Calculated properties

formula  symmetry  theory  result
Ca6Bi3As  P21/c  r²SCAN+rVV10  calculated direct band gap 0.98 eV; calculated band gap with SOC 0.72 eV
lithium thallium vanadium chloride (LiTl3V2Cl9)  C2/m, no. 12  r²SCAN+U shifted to the HSE06 gap  calculated absorption edge offset above Eg 0.05 eV; energy at which direct absorption first reaches 10 per micrometre 0.69 eV; optical absorption coefficient for vertical transitions at a wavelength of 589 nm 0.00 per μm; ideal solar cell efficiency for a 0.5 μm thick absorber with direct absorption only 6.3 %
Mg2Ir5CuB2  P4/mbm  r2SCAN meta-GGA  avg. Bader vol. (Mg) 5.0 Å3; avg. Bader vol. (Ir) 18.9 Å3; avg. Bader vol. (Cu) 10.1 Å3; avg. Bader vol. (B) 6.2 Å3
rubidium lanthanum mercury fluoride (Rb2LaHgF8)  P-1, no. 2  r²SCAN shifted to the HSE06 gap  refractive index in the long-wavelength limit 1.62; electronic contribution to the dielectric constant 2.61; n(589 nm) 1.68; optical anisotropy Δn in the long-wavelength limit 0.209; optical birefringence at 589 nm 0.276; energy at which direct absorption first reaches 1 per micrometre 2.58 eV